DFT results

* amorphous SiO2 of low density, reaction Si-O + HF → Si-F + H-O of one molecule with one Si-O bond, at one 1.63 Å bond picked for a low product, with the attacked Si bonded to 4 O, and the leaving O to 2 Si at an angle of 160° to the bond: r2SCAN on r2SCAN+rVV10 geometries (remark: not checked against measurements; the glass is a bond-switching model) ΔE(free molecule + empty glass → pre-reaction complex) -0.34 eV
* bare Si(100), with buckled dimers (p(2×2)), reaction SiHCl3 → SiHCl2* + Cl*, 1.18 nm² cell: r2SCAN+rVV10 Si-Si separation at the saddle point (bond formed in the reaction) 3.04 Å, d_TS(Cl–Si) of the bond formed in the reaction 2.39 Å, d_TS(Si–Cl) of the bond cleaved in the reaction 2.16 Å, TS imaginary frequency (lower bound) 87 cm^-1, ΔZPE‡ relative to the separated reactants 0.00 eV
* HF2⁻-mediated Si–Ge bond scission in the SiGe model cluster Si(GeH3)(OH)2-GeH3 in water, associative pathway, 3 additional explicit waters, etchant concentration 1 mol/L: ωB97M-V/SMD//B3LYP-D4 (remark: this method missed its lab check) G(product complex) − G(separated reactants) at 25 °C -92.5 kJ mol⁻¹
* InGaZnO4 (amorphous, low density, 5.24 g/cm³), Zn atom (bonded to 5 O at 2.01 to 2.13 Å), defect-free, melt-quenched sample 4: r2SCAN with semicore states (remark: such values missed their lab check; a learned potential made the glass) electric quadrupole interaction constant C_Q(⁶⁷Zn) 22.4 MHz
* bare, unpassivated (0001) surface of the α polymorph of Al2O3, Si atom (in C2H7Si; bonded to H and 2 C, and to O of the surface) of reacted SiHMe3 (split into C2H7Si (on Al and O) and CH3 (on Al)), coverage 0.73 × 10¹⁴ cm⁻²: r2SCAN+rVV10 (remark: other products may be lower) bonded Si–H distance 1.57 Å, bonded Si–C distance 1.86 Å, Si–O bond length to the surface 1.68 Å, height relative to the topmost heavy atom of the surface before adsorption 1.8 Å
* gaseous GeCl3(dmae), name: trichloro(2-dimethylaminoethoxy)germane: r2SCAN-D4//ωB97X-D3(BJ) (remark: not checked against measurements) ionisation energy (vertical) 9.45 eV, adiabatic ionization energy (AIE) including structural rearrangement of the cation 7.54 eV, EA (adiabatic, to the rearranged anion) 1.67 eV, anion vertical detachment energy (after anion rearrangement) 2.95 eV
* amorphous HfO2 with 6.7 OH per nm², reaction Hf(NMe2)4 → HfC8H24N4(H)* (in which the surface's O-H bond parts, with what it took from the surface in brackets; Hf(NMe2)4 = tetrakis(dimethylamido)hafnium) at a full inhibitor layer of ethanethiol (bound by EtSH + OH* → C2H5S* + H2O; 3.3 per nm²), 1.19 nm² cell, gas at 10 Pa: transition-state theory on optB88-vdW//r2SCAN+rVV10 (remark: not checked against measurements; an unconfirmed saddle; one patch of a glass that a learned potential made; the product can fall back, so it assumes a further step that takes 1 s; with estimated vibrations) log10 of the net rate per site in s⁻¹ at 150 °C, ignoring competing reactions -3.6, log10 of the net rate per site in s⁻¹ at 250 °C, ignoring competing reactions -6.9, log10 of the net rate per site in s⁻¹ at 350 °C, ignoring competing reactions -9.1
* gaseous SeH(tBu), name: (tert-butyl)hydridoselenium: ωB97M-V without VV10//ωB97X-D3(BJ) (remark: not checked against measurements) rotationally averaged electronic polarisability in the static limit 12.1 Å³
* rutile GeO2 (P42/mnm), P on Ge's site, charge +1, no free-carrier scattering, 1e20 defects/cm³, averaged over directions: HSE06 (partly with r2SCAN force constants) + T-matrix and Boltzmann transport (remark: the same calculation in r2SCAN missed its lab check on dopants that give free carriers; the defect's scattering is probably a little low) relative lowering of the 300 K lattice thermal conductivity 12 %, added lattice thermal resistivity Δ(1/κ_L) at 300 K 2.6 m K/kW
* reaction MoH2Cp2* + H* → MoH2(Cp)* + CpH* on Si-terminated hexagonal MoSi2(10-11): RPBE//rev-vdW-DF2 (remark: this method puts whole depositions too far uphill) ΔE_r (each adsorbed species calculated separately) -1.70 eV
* F/H-terminated AlN(10-10) (one F per surface Al, one H per surface N), etch step *AlF + HCl(g) → *AlF-Cl + H (on 1 N) (HCl splitting its H-Cl bond), simulation cell of 0.93 nm²: r2SCAN+rVV10 μ_⊥(products adsorbed) − μ_⊥(initial surface) per cell, positive toward the vacuum 0.03 e Å
* eta2-CuAl (C2/m), r2SCAN structure, axes b < c < a: LAK Fermi velocity averaged over the Fermi surface 11.6 ×10⁵ m/s
* β-ZrF4(100) with one extra ZrF4 unit, reaction Zr* + F* + SiCl4(g) → ZrCl* + SiFCl3(g) at the added Zr atom (originally bonded to 6 F), surface area of 1.54 nm² per cell: r2SCAN+rVV10 (remark: not checked against measurements) reaction energy ΔE for taking up the ligand -0.27 eV
* bare C54-TiSi2(001), surface Ti atom (bonded to H and 8 Si, and to C and Co of the adsorbate; level with the adsorbate-free surface's top heavy atom) beside intact adsorbed CoCp2, coverage 0.64 per nm²: RPBE ΔSCF on r2SCAN+rVV10 geometries (remark: its lab check passed, but had no case like this; the thin slab distorts; the surface is metastable, as it has a lower form; partly dissociated, with a bond stretched by over 18%) XPS chemical shift of Ti 2p3/2 from the substrate component 0.52 eV
* ZrO2 (Pca2₁) doped with Ce at 6.25% of the cation sublattice, ε_biax = +2%, (111) film, one Zr30Ce2O64 SQS, monodomain, axes: 1 long, 3 along P (P = 0 in fluorite): LDA (remark: not checked against measurements) piezoelectric tensor component e33 -1.65 C/m2, piezoelectric tensor component e31 -1.63 C/m2, piezoelectric tensor component e32 -1.81 C/m2, piezoelectric tensor component e15 -0.21 C/m2, piezoelectric tensor component e24 0.84 C/m2
* cleavage of the Si–O bond by HF in water for the Si(OH)F2-OSiH3 cluster model of SiO2, with 3 extra explicit water molecules and 1 M etchant, via an associative route other than the lowest route identified: LC-ωPBE-D3(BJ)/SMD//B3LYP-D4 (remark: this method missed its lab check) free energy of activation ΔG_act (25 °C, max. rise from reactants or any prior minimum) 39.7 kJ mol⁻¹